First-principles data

crystal & symmetry & system & functional & remark & result \\
\hline
AgF2 & Immm & - & r²SCAN+D3(BJ) & - & density of states within about 0.4 eV of the Fermi energy 0.566 states/eV per atom \\
TiVNi2Si3Ge & C2/m & - & DFT-LDA & - & density of states within about 0.4 eV of the Fermi energy 0.637 states/eV per atom \\
intermetallic Au$_7$Ag$_5$ & C2/m & In$_{Ag}$ center (next to 5 Ag and 7 Au), 1 in 15 & hybrid DFT (HSE06) & doubtful & density of states within about 0.4 eV of the Fermi energy 0.204 states/eV per atom \\
Ti2Ni-type Hf$_2$Rh & - & Hf$_{Rh}$[0] center, 24-atom cell & WC & - & density of states within about 0.4 eV of the Fermi energy 0.882 states/eV per atom \\
ordered In$_{0.5}$Al$_{2.5}$N$_2$P & Cm & Va$_{Al}$[0] center (site 5 of 5), 36-atom cell & DFT (PBEsol) & - & density of states within about 0.4 eV of the Fermi energy 0.121 states/eV per atom \\
Ta4W3Mo4 & C2/m & neutral W vacancy (next to 3 Mo, 3 Ta and 2 W), 44-atom cell & rev-vdW-DF2 & - & density of states within about 0.4 eV of the Fermi energy 0.636 states/eV per atom \\
SnSi3C & Cm & - & TPSS & - & density of states within about 0.4 eV of the Fermi energy 0.161 states/eV per atom \\
intermetallic Ti$_4$AuZn & P4/mmm & Zr$_{Ti}$ center (next to 8 Ti and 4 Zn), 1 in 16 & N12 & - & density of states within about 0.4 eV of the Fermi energy 0.857 states/eV per atom \\
intermetallic Fe$_3$PtNi$_8$ & P2/m & - & DFT (PBEsol) & - & density of states within about 0.4 eV of the Fermi energy 0.891 states/eV per atom; spin polarization near the Fermi level -57.82 %; maximum local spin moment 2.921 μB \\
intermetallic Sr$_2$AuAg$_3$Al$_4$ & P$\bar{4}$m2 & Al$_{Ag}$[0] center (5-fold site), 30-atom cell & DFT (r2SCAN) & - & density of states within about 0.4 eV of the Fermi energy 0.422 states/eV per atom \\
ordered Ta$_{0.75}$Nb$_{1.25}$C & P3m1 & - & DFT (PBEsol) & - & density of states within about 0.4 eV of the Fermi energy 0.420 states/eV per atom \\
CaYAu2Ga4 & Amm2 & Ti substituting for Ca, 1 in 4 & DFT (r2SCAN) & - & density of states within about 0.4 eV of the Fermi energy 0.329 states/eV per atom \\
intermetallic Ta$_3$Cr$_8$Ga & P3m1 & Va$_{Ta}$[0] center (next to 12 Cr, 3 Ga and 1 Ta), 36-atom cell & optB88-vdW & - & density of states within about 0.4 eV of the Fermi energy 0.993 states/eV per atom \\
Ru$_4$Cu$_3$O$_{12}$ (ruthenium copper oxide) & Im$\bar{3}$ & Sn$_{Ru}$ center, 25% Sn & DFT (r2SCAN) & - & density of states within about 0.4 eV of the Fermi energy 0.570 states/eV per atom \\
intermetallic Pd$_4$Ag$_5$ & I4/mmm & Cd$_{Ag}$ center (next to 6 Ag and 6 Pd), 1 in 15 & hybrid DFT (HSE06) & doubtful & density of states within about 0.4 eV of the Fermi energy 0.227 states/eV per atom \\
intermetallic CaMg$_2$Rh & Cmcm & Va$_{Ca}$[0] center, 32-atom cell & hybrid DFT (HSE06) & - & density of states within about 0.4 eV of the Fermi energy 0.396 states/eV per atom \\
L10 manganese aluminum & - & Fe$_{Mn}$ center, 1 in 16 & r²SCAN+rVV10 & - & density of states within about 0.4 eV of the Fermi energy 0.507 states/eV per atom; spin polarization near the Fermi level -37.93 %; maximum local spin moment 2.929 μB \\
CaCo$_2$SiP & I4mm & Ru$_{Co}$ center, 1 in 10 & HISS & - & density of states within about 0.4 eV of the Fermi energy 0.206 states/eV per atom \\
Ti2NbSi6 & C222 & - & hybrid DFT (HSE06) & - & density of states within about 0.4 eV of the Fermi energy 0.247 states/eV per atom \\
intermetallic NbIr$_2$Rh & P4/mmm & Ta$_{Nb}$ center, 25% Ta & DFT (PBEsol) & doubtful: the k-mesh, or the interpolation on it, may be too coarse & density of states within about 0.4 eV of the Fermi energy 0.450 states/eV per atom \\
C15 LaFe2 & Fd-3m & neutral La-on-Fe antisite, 24-atom cell & DFT (PBEsol) & - & density of states within about 0.4 eV of the Fermi energy 1.173 states/eV per atom; spin polarization near the Fermi level -39.46 %; total spin magnetic moment of the cell 22.12 μB; maximum local spin moment 1.861 μB \\
intermetallic Y$_6$Ga$_2$Al & P$\bar{6}$2m & Va$_{Y}$[0] center (11-fold site), 27-atom cell & hybrid DFT (HSE06) & - & density of states within about 0.4 eV of the Fermi energy 0.821 states/eV per atom \\
rocksalt indium arsenide & - & Cd$_{In}$ center, 1 in 16 & DFT-LDA & - & density of states within about 0.4 eV of the Fermi energy 0.552 states/eV per atom \\
Ta$_2$AlC MAX phase & P6$_3$/mmc & Ti$_{Ta}$ center, 1 in 16 & DFT (PBEsol) & - & density of states within about 0.4 eV of the Fermi energy 0.314 states/eV per atom \\
L12 Pt$_3$In & - & - & TM & - & density of states within about 0.4 eV of the Fermi energy 0.679 states/eV per atom \\
OsO$_2$Br$_2$ & Fmmm & - & r²SCAN+D3(BJ) & doubtful: the average over energy may be far from the value at the Fermi level itself, and can even change the other way & density of states within about 0.4 eV of the Fermi energy 0.674 states/eV per atom \\
B2 cobalt monosilicide & - & - & WC & - & density of states within about 0.4 eV of the Fermi energy 0.685 states/eV per atom; spin polarization near the Fermi level -38.70 %; maximum local spin moment 0.521 μB \\
intermetallic BaAg$_{10}$Zn$_2$ & P$\bar{1}$ & H$_{i}$[0] center, 26-atom cell & optB86b-vdW & - & density of states within about 0.4 eV of the Fermi energy 0.309 states/eV per atom \\
intermetallic NbWRuCo$_5$ & Pmm2 & - & SOGGA11 & - & density of states within about 0.4 eV of the Fermi energy 0.991 states/eV per atom \\
Y2Ru3Co & R-3m & - & DFT (r2SCAN) & - & density of states within about 0.4 eV of the Fermi energy 0.856 states/eV per atom; spin polarization near the Fermi level -21.32 %; maximum local spin moment 1.554 μB \\
ordered Mo$_{0.5}$W$_{0.5}$Rh$_3$Al$_2$ & I4/mmm & - & r²SCAN+SOC & - & density of states within about 0.4 eV of the Fermi energy 0.379 states/eV per atom \\
intermetallic Ba$_2$Au$_5$Ag$_5$ & Pmmm & Cs$_{Ba}$ center (next to 12 Ag and 6 Au), 1 in 4 & DFT (PBEsol) & - & density of states within about 0.4 eV of the Fermi energy 0.369 states/eV per atom \\